First-principles data

crystal & space group & method & remark & energy of mixing from PtPd3P and PtPd3As in the C2/m structure [meV/atom] \\
\hline
Pt2Pd6AsP & Cm & LAK & doubtful: it includes the strain energy of another functional's geometry & 3.948 \\